crystal & symmetry & system & theory & calculated smallest direct gap [eV] \\
\hline
orthorhombic Ta$_2$AlLuO$_8$ & Imm2, no. 44 & - & WC & 2.775 \\
tetragonal AlGa$_2$NAs$_2$ & I-4m2, no. 119 & pressurized to 10 GPa & HSE12s & 0.938 \\